Simulation summary

Task: estimate the RPBE//r2SCAN+rVV10 result for the etch step (*Si)2(*SiH)Si(OH) + HCl(g) → (*Si)(*SiH)SiCl(OH) + *SiH (HCl breaking the Si-Si back bond) on OH,H-co-terminated Si(100)-(2×1), one OH and one H per dimer, with same-side placement of every OH in the row (lateral cell area of 1.18 nm²) (remark: not checked against measurements).
Answer: pre-reaction adsorption energy, negative for a bound state -0.07 eV, reaction energy from the separated reactants to the product 0.16 eV and ΔE (separated reactants → product, best site) 0.07 eV